Q: What does SCAN give for PbB2O4 in Cccm?
A: The electron effective mass is 1.02 m_e.

Task: estimate the GGA-PBEsol result for NiAgGe2 in P21/m.
Answer: bulk modulus 106 GPa

Task: estimate the TASK result for C4H6N6O3 in C2/c.
Answer: theoretical smallest direct gap 2.701 eV

Task: estimate the HSE06 result for Ca1 Cu2 Ge1 Te4 in I-4 (remark: doubtful).
Answer: electron effective mass 0.13 m_e